indium phosphide (F4̄3m, #216), substitutional Be on the In site at the In core of a Lomer dislocation, Burgers vector 1/2⟨110⟩, line along ⟨110⟩, glide plane (001), core structure: 5/7 ring, one defect per 16.7 Å of line
functional: HSE06 on r2SCAN geometries
remark: the same calculation in r2SCAN missed its lab check in Si; includes the potential of a charged line, which depends on the cell; the crystal between the cell's cores is strongly sheared
defect–dislocation binding energy at midgap EF, q = +1 at the core and q = -1 in the bulk, positive for attraction: 0.89 eV
defect–dislocation interaction energy at defect charge q = -1, with attraction counted as positive: 0.13 eV

germanium (Fd3̄m, #227), He on an interstitial site at the Shockley partial with a 90° angle between Burgers vector and dislocation line, Burgers vector 1/6⟨112⟩, line along ⟨110⟩, glide plane (111), core structure: glide set, with the single-period reconstruction, one defect per 16.1 Å of line
functional: dielectric-dependent r2SCAN hybrid on r2SCAN geometries
remark: the same calculation in r2SCAN missed its lab check in Si; the clean core has a lower form, which was corrected for; an electronic state is unsure
defect–dislocation interaction energy at defect charge q = 0, with attraction counted as positive: 0.32 eV

silicon carbide (F4̄3m, #216), Ta_Si at the C core of the 90° Shockley partial dislocation, Burgers vector 1/6⟨112⟩, line along ⟨110⟩, glide plane (111), core structure: glide set, with the double-period reconstruction, one defect per 12.3 Å of line
functional: HSE06 on r2SCAN geometries
remark: the same calculation in r2SCAN missed its lab check in Si
defect–dislocation binding energy at EF = EV + 0.55 eV, positive for attraction: 0.96 eV
defect–dislocation binding energy at EF = EV + 2.23 eV, positive for attraction: 2.28 eV